Calculated properties

PBEsol+U gives CrVO4 (P-421m) (-2.4% biaxial strain in the (100) plane) a magnetization M of 0.50 Bohr magnetons per atom.

DFT (PBEsol) gives SnSiO4 (P2) an average volume per atom of 14.0 Å3/atom.

Stillinger-Weber (force field) predicts that Zn6S5Se (P-4m2) (+1.5% uniaxial strain along [110]) has an E(ε) − E(0) of 0.854 meV atom⁻¹ and a σ (uniaxial, tension positive) of 0.900 GPa.

PBE+D3(BJ) gives GaPS2Te2 (C2) a mass per unit volume of 4.117 g/cm^3, an average nearest-neighbour interatomic distance of 2.261 Å, a lattice constant a of 8.286 Å, a cell parameter along the b axis of 9.603 Å, a cell length c of 5.818 Å and a β angle of the conventional unit cell of 133.0 degrees.

PET-OMAD-S (machine-learned potential) predicts that YSc2AlN4 (I-4m2) has an average volume per atom of 11.4 Å3/atom.

MS2 predicts that zinc-blende SnC (F-43m) has a CBM effective mass of 0.07 m0.

MACE-MPA-0 (machine-learned potential) gives Fe2Pt3Mn3 (P4mm) a Hill-averaged shear modulus GH of 78.06 GPa, a Young's modulus (Voigt–Reuss–Hill average) of 189.4 GPa, an elastic modulus C11 of 189.5 GPa, an elastic modulus C12 of 81.83 GPa, an elastic modulus C13 of 77.75 GPa and an elastic modulus C33 of 146.8 GPa.

DFT (PBE) gives PdPBr (P2_12_12_1) (-1.5% biaxial strain in the (100) plane) an E(ε) − E(0) of 2.428 meV atom⁻¹ and an average in-plane normal stress (+ tensile, − compressive) of -1.192 GPa.

DFT (PBE) gives PtNi3SnSi (P3m1) (remark: doubtful: it includes the strain energy of another functional's geometry) a ΔHf of -0.28 eV atom⁻¹.

DFT (PBEsol) predicts that niobium arsenide (I4_1md) (+3% uniaxial strain along [100], other dimensions held) has an E(ε) − E(0) of 12.85 meV atom⁻¹ and a σ (uniaxial, tension positive) of 8.028 GPa.

DFT (PBEsol) predicts that YGaN2 (P3m1) (on the lattice of InGaN2) has a computed bandgap of 1.07 eV.

HSE06@PBE gives Ba3SrTa2O9 (P-3m1) a computed bandgap of 5.27 eV.

GFN1-xTB (tight binding) gives Ti4NbN5 (R-3m) (+1.5% uniaxial strain along [0001]) an average volume per atom of 8.6 Å3/atom.

DFT (PBE) predicts that tin ditelluride (Fd-3m) (remark: without LO-TO splitting) has a highest Γ-point phonon frequency of 148 cm-1.

DFT (PBEsol) predicts that α-tin (Fd-3m) has an energy relative to the β-Sn phase of 24.64 meV atom⁻¹.

LDA+U gives TiSiO4 (P63mc) (remark: doubtful) a mh* (harmonic average over directions) of 1.820 m0.

rev-vdW-DF2 gives GeScSb3Te7 (P3m1) an average volume per atom of 31.1 Å3/atom.

PET-OMAD-S (machine-learned potential) gives Ti3Mo3C2O4 (P-3m1) a Hill-averaged shear modulus GH of 100.1 GPa, a Young's modulus (Voigt–Reuss–Hill average) of 265.8 GPa, an elastic modulus C11 of 361.5 GPa, an elastic modulus C12 of 163.7 GPa, an elastic modulus C13 of 217.8 GPa and an elastic modulus C33 of 413.2 GPa.

DFT (PBEsol) gives MgGeAs2 (Pna21) a CBM effective mass of 0.08 m0.

DFT (PBE) gives matlockite-type BaFCl (P4/nmm) (+1% uniaxial strain along [110], other dimensions held) an average nearest-neighbour interatomic distance of 2.875 Å, a shortest Ba–neighbor distance in the first coordination shell of 2.685 Å and a maximum first-shell bond length around barium of 2.685 Å.

DFT (PBEsol) predicts that Sr4RhTaO8 (C2/m) has an average volume per atom of 13.9 Å3/atom.

MACE-MPA-0 (machine-learned potential) gives Co4GeSi3 (R3) (+1.5% uniaxial strain along [0001], other dimensions held) an E(ε) − E(0) of 2.957 meV atom⁻¹ and a σ (uniaxial, tension positive) of 5.536 GPa.

LDA (VWN) gives NiPdSi2 (P21/m) a computed bandgap of 0.00 eV.

DFT (PBEsol) gives TaHfMoC3 (P3m1) a ΔHf of -0.56 eV atom⁻¹.